Simulation summary

Formula  Symmetry  System  Method  Remark  Result
KNaLi2Be4Sb4  C2/m  -  r2SCAN meta-GGA  -  directionally averaged hole effective mass (harmonic mean) 0.296 mₑ; GH 26.96 GPa; Hill Young's modulus EH 64.89 GPa; maximum zone-centre phonon frequency ω_max of the modelled cell 536.3 cm⁻¹; VRH Poisson's ratio 0.203; vL (polycrystal) 4.322 km/s
RbKO  F-43m  -  DFT (PBEsol)  without LO-TO splitting  maximum zone-center phonon frequency (no LO-TO splitting) 189 cm⁻¹
Ti6N  P-31m  +1% biaxial strain in the (0001) plane  DFT (PBEsol)  -  average DOS within approximately ±0.2 eV of the Fermi level 0.900 states/eV per atom; energy difference ΔE with respect to the unstrained lattice 2.446 meV atom⁻¹; average in-plane stress (σxx + σyy)/2 (tensile > 0) 2.548 GPa
BaSrFe2S6  Fm-3m  -  r2SCAN meta-GGA  doubtful  GH 26.66 GPa; Hill Young's modulus EH 70.45 GPa; elastic stiffness constant C11 104.2 GPa; elastic stiffness constant C12 46.41 GPa; elastic stiffness constant C44 25.27 GPa; VRH Poisson's ratio 0.321
Cd2ZnS2Te  Imm2  -  DFT-LDA  -  cell volume per atom 25 Å³/atom
Cs2KAlH6  Fm-3m  -  DFT-LDA  -  lowest zone-center optical phonon frequency (negative if imaginary) 71.95 cm⁻¹; ⟨ε∞⟩ 3.845; isotropically averaged refractive index n(λ → ∞) 1.961; birefringence (ne − no) 0.000
AgRu7  P4/mmm  cell parameters taken from AgCu7  HSE06 hybrid DFT  -  theoretical Eg 0.0 eV
bismuth oxyselenide  Immm  -  MACE-MPA-0 (machine-learned potential)  without LO-TO splitting  maximum zone-center phonon frequency (no LO-TO splitting) 300 cm⁻¹